| crystal | space group | functional | total magnetic moment per atom [Bohr magnetons per atom] |
|---|---|---|---|
| RuB2S3 | P6322, no. 182 | r2SCAN | 0.0 |